Computed values

At the MS2 level, cubic Pb2GaNbO6 (Fm-3m) shows an enthalpy of formation of -1.93 eV/atom.